{"compound": "tetragonal Zr2NiRuBi2", "space_group": "I-42d", "method": "DFT (r2SCAN)", "maximum longitudinal piezoelectric coefficient e_33* [C/m²]": 0.76, "longitudinal d_max [pC/N]": 7.0, "max. shear d coefficient [pC/N]": 13.0, "absolute value of the hydrostatic piezoelectric modulus d_h [pC/N]": 0.0, "longitudinal g_max [mV m/N]": 27.4, "maximum piezoelectric coupling k² for the thickness mode [%]": 1.2}